DFT results

crystal; case; theory; remark; result
amorphous HfO2 with 6.7 OH per nm²; "tetrakis(ethylmethylamido)hafnium adsorbed on a full inhibitor layer of acetylacetone (enol) (bound by Hacac + OH* → C5H7O2* + H2O; 3.3 per nm²), less one molecule per cell,, 1.19 nm² cell, gas at 10 Pa"; transition-state theory on HSE06-D3(BJ)//r²SCAN+rVV10; "not checked against measurements; crowded by its periodic images; one patch of a glass that a learned potential made; with estimated vibrations"; log10 of the equilibrium site occupancy (fraction of sites) by the intact molecule at 250 °C, neglecting reactions -7.6
bare ruthenium(0001); "tricarbonyl(trimethylenemethane)ruthenium adsorbed on a full inhibitor layer of 1,2,4-triazole (bound by triazole → C2H3N3*; 3.8 per nm²), less one molecule per cell,, 1.57 nm² supercell, gas pressure 10 Pa"; transition-state theory on r²SCAN+rVV10; "not checked against measurements; it binds more strongly between the inhibitors; with estimated vibrations"; log10 of the equilibrium site occupancy (fraction of sites) by the intact molecule at 250 °C, neglecting reactions -6.2
a-SiO₂ with a surface OH coverage of 4.1 per nm²; PCl3 adsorbed, 1.45 nm² supercell, gas pressure 10 Pa; transition-state theory on HSE06-D3(BJ)//r²SCAN+rVV10; "not checked against measurements; one patch of a glass that a learned potential made; the slab has a lower form"; log10 of the equilibrium site occupancy (fraction of sites) by the intact molecule at 250 °C, neglecting reactions -5.5
pristine TiN(100); "MoF6 adsorbed on a full inhibitor layer of butylphosphonic acid (bound by BuPO3H2 → PC4H10O3* + ½ H2; 5.6 per nm²), 1.78 nm² supercell, gas pressure 10 Pa"; transition-state theory on optB88-vdW//r²SCAN+rVV10; "not checked against measurements; the adsorbed precursor is ionized, so this holds only at about one per cell; with estimated vibrations"; log10 of the equilibrium site occupancy (fraction of sites) by the intact molecule at 400 °C, neglecting reactions -3.6
amorphous Si3N4 with 4.3 NH2 and 4.3 NH per nm²; "dicarbonyl(cyclopentadienyl)(ethyl)ruthenium adsorbed on a full inhibitor layer of acetic acid (bound by AcOH + NH2* → C2H3O2* + NH3; 4.3 per nm²), less one molecule per cell,, 1.16 nm² cell, gas at 10 Pa"; transition-state theory on r²SCAN+rVV10; "not checked against measurements; one patch of a glass that a learned potential made; the slab has a lower form; with estimated vibrations"; log10 of the equilibrium site occupancy (fraction of sites) by the intact molecule at 250 °C, neglecting reactions -6.6
Si(100)-(2×1), with one H on each dimer atom; "tetrakis(dimethylamido)hafnium adsorbed on a full inhibitor layer of butylphosphonic acid (bound by BuPO3H2 + H* → PC4H10O3* + H2; 5.1 per nm²), 1.18 nm² cell, gas at 10 Pa"; transition-state theory on HSE06-D3(BJ)//r²SCAN+rVV10; "not checked against measurements; with estimated vibrations"; log10 of the equilibrium site occupancy (fraction of sites) by the intact molecule at 250 °C, neglecting reactions -8.6
amorphous Ta2O5 with 4.7 OH per nm²; (2,4-dimethylpentadienyl)(ethylcyclopentadienyl)ruthenium adsorbed, 1.27 nm² cell, gas at 10 Pa; transition-state theory on ωB97M-V//r²SCAN+rVV10; "not checked against measurements; one patch of a glass that a learned potential made; the slab has a lower form"; log10 of the equilibrium site occupancy (fraction of sites) by the intact molecule at 250 °C, neglecting reactions -0.8
bare tungsten(110); "MoCl5 adsorbed on a full inhibitor layer of benzotriazole (bound by benzotriazole → C6H5N3*; 2.0 per nm²), less one molecule per cell,, 1.48 nm² supercell, gas pressure 10 Pa"; transition-state theory on optB88-vdW//r²SCAN+rVV10; "not checked against measurements; with estimated vibrations"; log10 of the equilibrium site occupancy (fraction of sites) by the intact molecule at 400 °C, neglecting reactions 0.0
bare Cu(111); "bis(ethylcyclopentadienyl)ruthenium adsorbed on a full inhibitor layer of trichloro(propyl)silane (bound by Si(nPr)Cl3 → SiC3H7Cl2* + Cl*; 2.0 per nm²), 1.48 nm² cell, gas at 10 Pa"; transition-state theory on optB88-vdW//r²SCAN+rVV10; "not checked against measurements; with estimated vibrations"; log10 of the equilibrium site occupancy (fraction of sites) by the intact molecule at 250 °C, neglecting reactions -4.6
hydroxylated m-ZrO₂(1̄11) slab carrying 4.5 bridging OH per nm²; "MoO2Cl2 adsorbed on a full inhibitor layer of butanal (bound by butanal + H* → C4H9O*; 3.0 per nm²), 1.33 nm² supercell, gas pressure 10 Pa"; transition-state theory on ωB97M-V//r²SCAN+rVV10; "not checked against measurements; it binds more strongly between the inhibitors; rates may be too high at low temperature; with estimated vibrations"; log10 of the equilibrium site occupancy (fraction of sites) by the intact molecule at 400 °C, neglecting reactions -3.9
amorphous Al2O3 with 7.2 OH per nm²; benzoic acid adsorbed, 1.11 nm² cell, gas at 10 Pa; transition-state theory on HSE06-D3(BJ)//r²SCAN+rVV10; "not checked against measurements; includes a surface proton's move; one patch of a glass that a learned potential made; the slab has a lower form"; log10 of the equilibrium site occupancy (fraction of sites) by the intact molecule at 250 °C, neglecting reactions -0.1
hydrogen-passivated Si₀.₅Ge₀.₅(100)-(2×1) surface with a single H on every dimer atom; SiH4 adsorbed, 1.22 nm² supercell, gas pressure 10 Pa; transition-state theory on ωB97M-V//r²SCAN+rVV10; "not checked against measurements; one random arrangement of the alloy"; log10 of the equilibrium site occupancy (fraction of sites) by the intact molecule at 250 °C, neglecting reactions -7.5
amorphous WO₃, OH coverage 4.1 nm⁻² (native WOx model); (ethylcyclopentadienyl)(pyrrolyl)ruthenium adsorbed, 1.46 nm² supercell, gas pressure 10 Pa; transition-state theory on HSE06-D3(BJ)//r²SCAN+rVV10; "not checked against measurements; one patch of a glass that a learned potential made"; log10 of the equilibrium site occupancy (fraction of sites) by the intact molecule at 250 °C, neglecting reactions -0.6
bare Mo(110); "MoCl5 adsorbed on a full inhibitor layer of acetone (bound by acetone → C3H5O* + ½ H2; 4.6 per nm²), less one molecule per cell,, 1.54 nm² cell, gas at 10 Pa"; transition-state theory on r²SCAN+rVV10; "not checked against measurements; the inhibitors move aside, over an unknown barrier; with estimated vibrations"; log10 of the equilibrium site occupancy (fraction of sites) by the intact molecule at 400 °C, neglecting reactions 0.0